DFT results

Formula  Case  Theory  Remark  Result
isolated slab with 8 metal-atom layers built from bulk ferroelectric Pca21 ZrO₂ in the (110) orientation  polar axis c, with 3 × (O replaced by NH) on each face per 37 Å² cell  HSE06 on r2SCAN+rVV10 geometries  not checked against measurements  surface formation energy (mean of both faces, relative to the crystal and free NH3 and H2O at 0 K) 2.8 J m⁻²; energy above the monoclinic bulk (space group P21/c), with NH₃ and H₂O referenced to the free molecules at 0 K 883.5 meV per cation; bulk energy of the parent phase with respect to monoclinic P21/c bulk 62.7 meV per cation; ΔE_rxn of the bare slab with NH₃, evolving H₂O, per O exchanged for NH (negative if exothermic) 1.006 eV
isolated slab with 3 metal-atom layers built from bulk ferroelectric Pca21 Hf₀.₅Zr₀.₅O₂ in the (111) orientation  polar axis c, Hf and Zr in alternate planes, with 1 × (F⁻ added on the positive face and O replaced by F on the negative face) per 45 Å² cell  LDA on r2SCAN+rVV10 geometries  not checked against measurements  surface formation energy (mean of both faces, relative to the crystal and free HF and H2O at 0 K) 1.0 J m⁻²; energy above the monoclinic bulk (space group P21/c), with HF and H₂O referenced to the free molecules at 0 K 516.4 meV per cation; bulk energy of the parent phase with respect to monoclinic P21/c bulk 43.3 meV per cation; energy change relative to the clean slab per surface charge pair added, with HF uptake and H₂O release (negative if favourable) -2.915 eV; vacuum level difference between the polar faces (positive minus negative) 0.33 eV
slab model of the tetragonal HfO₂ (101) surface (P42/nmc, free-standing, 3 cation layers)  indexed on a 3.6 × 3.6 × 5.2 Å cell, bare  r2SCAN+rVV10  not checked against measurements  surface formation energy (mean of both faces) 1.5 J m⁻²; energy with respect to the bulk monoclinic (P21/c) phase 845.3 meV per cation; bulk energy of the parent phase with respect to monoclinic P21/c bulk 127.8 meV per cation; absolute vacuum-level difference between the two surfaces 0.00 eV